{"formula": "CW", "sg": "P6̄m2, no. 187", "case": "WC structure, under uniaxial compressive stress along [0001]", "xc": "GGA-PBEsol", "true stress in compression at 0.8% strain [GPa]": 7.41, "true stress in compression at 2% strain [GPa]": 19.2, "true stress in compression at 4% strain [GPa]": 40.4, "true stress in compression at 6% strain [GPa]": 63.9, "true stress in compression at 8% strain [GPa]": 89.4, "true stress in compression at 10% strain [GPa]": 117.5}
{"formula": "ZnO", "sg": "P63mc", "case": "wurtzite structure, in compression along [0001], other stresses relaxed", "xc": "r²SCAN", "true stress in compression at 10% strain [GPa]": 7.38, "true stress in compression at 12% strain [GPa]": 5.84}